First-principles data

compound  space group  system  functional  result
akimotoite (MgSiO3)  R-3  -  hybrid DFT (HSE06)  magnetic moment 0.00 μB per atom
magnesium zirconium antimonide (MgZr5Sb2)  P-4m2, no. 115  -  r²SCAN+rVV10  shear modulus 47 GPa; Young's modulus 121 GPa
potassium plutonium boride (K7PuB48)  Pm-3m, no. 221  wavelength: 555, thickness: 200  r²SCAN, from the optical spectrum  plasma energy of the free electrons 2.45 eV
AlHfNbO6  P42nm  -  SCAN  formation energy -3.28 eV per atom
Ge2 O5 Sr1  Pbam, no. 55  -  DFT (r2SCAN)  magnetic moment 0.00 μB per atom
Ga1 Ge3 Li3 Mo2 Nb2 Ru4  Cm, no. 8  temperature: 300  Boltzmann equation in PET-MAD, on a structure that the potential relaxed and DFT didn't  share of the lattice thermal conductivity that is tunnelling between modes at 300 K by the Boltzmann equation in a learned potential 1.79 %; share of the heat-carrying phonons' scattering that is by four-phonon collisions at 300 K by the Boltzmann equation in a learned potential 3.9 %; free path beyond which half of the heat is carried at 300 K by the Boltzmann equation in a learned potential 56.0 nm; lattice thermal conductivity along a at 300 K by the Boltzmann equation in a learned potential 13.50 W/(m K); lattice thermal conductivity along b at 300 K by the Boltzmann equation in a learned potential 13.20 W/(m K); lattice thermal conductivity along c at 300 K by the Boltzmann equation in a learned potential 15.50 W/(m K)
calcium vanadium oxide (CaV4O11)  Cmcm, no. 63  -  hybrid DFT (HSE06)  calculated least direct gap 3.82 eV
lanthanum zinc nitride (La3ZnN2)  P63/mmc, no. 194  -  DFT (r2SCAN)  bulk modulus 74 GPa
BiSe  Fm-3m  -  DFT (r2SCAN)  magnetic moment 0.00 μB per atom
Zr-Ag compound ZrAg2  P6/mmm, no. 191  -  DFT (r2SCAN)  formation energy -0.06 eV per atom
sodium sulfide (Na2S3)  Cmcm, no. 63  -  r²SCAN+rVV10  volume 22.0 Å³ per atom
TiSnF6  P1  -  r²SCAN, for one domain at 0 K  size of the longitudinal piezoelectric coefficient d along c 7.0 pC/N